Calculated properties

Calculations on gaseous Ti(OMe)4(AsH3) (name: (arsine)tetramethoxotitanium) with ωB97X-D3(BJ) yield a θ_max(O–Ti–O) of 112 degrees.